CsCl-type ZnSc was studied in PBEsol, where its G-modulus equals 49 GPa and its elastic modulus equals 122 GPa.